First-principles data

formula; symmetry; method; energy relative to the ordered I4/m structure [meV atom⁻¹]
Sr2ZrTiO6; P4/mcc; DFT-PBEsol; 13.82